DFT results

Calculations on an O atom (bonded to 1 In and 3 Zn at 1.93 to 2.18 Å) (the higher in coupling of 2 such) in amorphous In-Zn mixed oxide with a molar In-to-Zn ratio of 1:1 (quenched sample no. 2, free of defects) with LAK on r2SCAN geometries (remark: such values missed their lab check; a learned potential made the glass; the sign means little, as η is near 1) yield a ¹⁷O quadrupole coupling constant (C_Q) of -1.84 MHz.

Calculations on an O atom (bonded to 1 Ga and 2 Zn at 1.79 to 1.92 Å) in In-Ga-Zn oxide (amorphous, 1:3:2 metal atomic ratio) (quenched sample no. 3, free of defects) with LAK on r2SCAN geometries (remark: such values missed their lab check; a learned potential made the glass) yield a ¹⁷O quadrupole coupling constant (C_Q) of 4.14 MHz.

With LAK on r2SCAN geometries, we obtain for an O atom (bonded to 1 Ga and 3 Zn; 2.63 Å from the defect) at interstitial H (charge -1; as H on metal; nearest metals Ga at 1.6 Å, Zn at 2.0 Å, Ga at 2.7 Å, Ga at 2.8 Å and Zn at 3.0 Å) in amorphous InGaZnO4 quenched at 3 K/ps (remark: such values missed their lab check; a learned potential made the glass; usually not the lowest form at this charge) a ¹⁷O quadrupole coupling constant (C_Q) of 2.53 MHz.

Calculations on an O atom (bonded to 4 In; 3.83 Å from the defect) at interstitial H (charge +1; as a hydroxyl; nearest metals Zn at 2.3 Å, In at 2.6 Å, In at 2.7 Å, In at 2.7 Å and Zn at 3.0 Å) in amorphous In-Ga-Zn oxide (In:Ga:Zn = 5:1:3) with LAK on r2SCAN geometries (remark: such values missed their lab check; a learned potential made the glass) yield a ¹⁷O quadrupole coupling constant (C_Q) of 2.48 MHz.

Calculations on an O atom (bonded to 1 In, 1 Ga and 1 Zn; to 2 In, 1 Ga and 1 Zn without the defect; 3.10 Å from the defect) at an O vacancy holding two H (charge 0; as two H on metals; the missing O was bonded to 1 In, 1 Ga and 2 Zn; nearest metals Zn at 1.9 Å, Ga at 1.9 Å, Zn at 2.2 Å, In at 2.8 Å and Ga at 3.4 Å) in amorphous In-Ga-Zn oxide (In:Ga:Zn = 3:1:2) with HSE06 on r2SCAN geometries (remark: such values missed their lab check; a learned potential made the glass) yield a ¹⁷O quadrupole coupling constant (C_Q) of 4.13 MHz.

Calculations on an O atom (bonded to 2 In and 1 Ga; 3.85 Å from the defect) at interstitial H (charge +1; as a hydroxyl; nearest metals In at 2.4 Å, Ga at 2.6 Å, In at 2.7 Å, In at 2.9 Å and Ga at 3.2 Å) in amorphous In-Ga mixed oxide with a molar In-to-Ga ratio of 3:1 with LAK on r2SCAN geometries (remark: such values missed their lab check; a learned potential made the glass) yield a ¹⁷O quadrupole coupling constant (C_Q) of 5.54 MHz.

With LAK on r2SCAN geometries, we obtain for an O atom (bonded to 4 In at 2.09 to 2.39 Å) in amorphous In-Zn mixed oxide with a molar In-to-Zn ratio of 5:1 (quenched sample no. 2, free of defects) (remark: such values missed their lab check; a learned potential made the glass) a ¹⁷O quadrupole coupling constant (C_Q) of -0.89 MHz.

Calculations on an O atom (bonded to 3 Ga; 2.29 Å from the defect) at an O vacancy holding one H (charge +1; as H on metal; the missing O was bonded to 3 Ga; nearest metals Ga at 1.8 Å, Ga at 1.9 Å, Ga at 2.4 Å, Ga at 3.3 Å and Ga at 3.6 Å) in amorphous-phase Ga2O3 with LAK on r2SCAN geometries (remark: such values missed their lab check; a learned potential made the glass) yield a ¹⁷O quadrupole coupling constant (C_Q) of 5.73 MHz.

With HSE06 on r2SCAN geometries, we obtain for an O atom (bonded to 1 In and 2 Ga; 3.58 Å from the defect) at interstitial H (charge -1; as H on metal; nearest metals Ga at 1.7 Å, In at 2.0 Å, Ga at 2.7 Å, In at 3.3 Å and In at 3.3 Å) in amorphous In-Ga mixed oxide with a molar In-to-Ga ratio of 1:1 (remark: such values missed their lab check; a learned potential made the glass; usually not the lowest form at this charge) a ¹⁷O quadrupole coupling constant (C_Q) of 4.73 MHz.

Calculations on an O atom (bonded to 1 In, 1 Ga and 2 Zn; 2.61 Å from the defect) at an O vacancy holding one H (charge -1; as H on metal; the missing O was bonded to 2 In and 2 Zn; nearest metals Zn at 1.9 Å, In at 2.1 Å, In at 2.1 Å, Zn at 2.5 Å and In at 3.2 Å) in In-Ga-Zn oxide (amorphous, 5:1:6 metal atomic ratio) with LAK on r2SCAN geometries (remark: such values missed their lab check; a learned potential made the glass; it may ionize in a larger cell; metals trap two of the electrons, and in HSE06 such forms are almost never as stable as charge +1) yield a ¹⁷O quadrupole coupling constant (C_Q) of 2.01 MHz.

Calculations on an O atom (bonded to 4 In; 3.62 Å from the defect) at interstitial H (charge +1; as a hydroxyl; nearest metals In at 2.6 Å, In at 2.6 Å, In at 2.8 Å, In at 2.8 Å and In at 3.5 Å) in amorphous-phase In2O3 with HSE06 on r2SCAN geometries (remark: such values missed their lab check; a learned potential made the glass) yield a ¹⁷O quadrupole coupling constant (C_Q) of 2.26 MHz.

With HSE06 on r2SCAN geometries, we obtain for an O atom (bonded to 1 In, 1 Ga and 1 Zn at 1.80 to 2.15 Å) in amorphous In-Ga-Zn oxide (In:Ga:Zn = 2:3:1) (defect-free, quenched sample 1) (remark: such values missed their lab check; a learned potential made the glass) a ¹⁷O quadrupole coupling constant (C_Q) of 4.03 MHz.